Computed values

Compound & Space group & Case & Functional & Remark & Result \\
\hline
Cr$_4$Ru & - & (100) thin film, around 10 Å thick, {210} surface in the parent cubic setting & DFT (LDA) & - & work function φ 4.58 eV \\
Ga$_3$Al$_2$N$_2$P$_3$ & I-4m2 & (100) surface, film 7.2 angstroms in thickness & DFT-PBEsol & - & IP 4.83 eV \\
TiNi2Ga & P4/mmm & (110) surface, 4.3 Å film & DFT-PBEsol & - & density of states N(E) averaged over approximately E$_F$ ± 0.2 eV 0.741 states/eV per atom \\
Co$_2$Ni$_3$Pt$_5$Cu$_6$ & P1 & - & DFT-PBEsol & - & density of states N(E) averaged over approximately E$_F$ ± 0.4 eV 1.048 states/eV per atom; spin polarization near the Fermi level -33.45 %; maximum site-projected spin moment 1.744 Bohr magnetons \\
ScGe$_2$ & Cmcm & (001) surface, film 9.4 angstroms in thickness & BEEF-vdW & doubtful: it includes the strain energy of another functional's geometry & specific surface energy 1.10 J/m² \\
ordered Mg$_{0.5}$Zn$_{0.5}$Rh$_2$Ga & P4/mmm & V$_{Ga}$ (q = 0) center (site 2 of 2), 32-atom supercell, elemental reference states & AM05 & doubtful: it includes the strain energy of another functional's geometry & E$_{form}$ 4.59 eV \\
Ta$_7$Ir$_6$ & R-3m & (10-11) surface, film 13.4 angstroms in thickness & r²SCAN+SOC & - & work function φ 4.57 eV \\
SrRuZnP & P4/nmm & (100) surface, 11.8 Å film & vdW-DF-C09 & - & density of states N(E) averaged over approximately E$_F$ ± 0.2 eV 0.471 states/eV per atom \\
Mg$_2$CdN$_2$ & I4/mmm & (110) surface, film 6.6 angstroms in thickness & DFT-r2SCAN & - & IP 4.34 eV \\
β-GaSe & - & Au$_{Ga}$ center, 1-in-16 replacement & r²SCAN+D3(BJ) & doubtful: it includes the strain energy of another functional's geometry & substitution energy E$_{sub}$ 2.21 eV \\
Ge$_6$TeSe$_5$ & Cm & (010) surface, film 17.8 angstroms in thickness & PBE0@PBE & - & theoretical E$_g$^dir 1.581 eV \\
ordered GeTe$_{0.75}$Se$_{0.25}$ & Pm-3m & - & r²SCAN+rVV10 & - & average volume per atom 25.2 Å^3/atom \\